DFT results

Q: What does r2SCAN+rVV10 give for an anatase cell of 8 TiO2 units with 2 of its Ti sites occupied by W and 1 left vacant (lowest-energy config. found, stress σ = 0, s.g. P2) (remark: not checked against measurements)?
A: The average distance from W to its bonded neighbors is 1.877 Å, the min. W bond length is 1.754 Å, the effective coordination number (ECN) of tungsten is 5.2, the maximum W displacement from the ideal position is 0.23 Å, the average distance from Ti to its bonded neighbors is 1.936 Å and the min. Ti bond length is 1.787 Å.